Task: estimate the HSE06@PBE result for the (010) facet of monoclinic Cd3SSeTe in Cm, no. 8 (t_film = 6.5 Å).
Answer: electron affinity 3.71 eV

Q: What does MACE-MPA-0 (machine-learned potential) give for HfTiSi2 in P21/m?
A: The volume is 16.0 Å³/atom.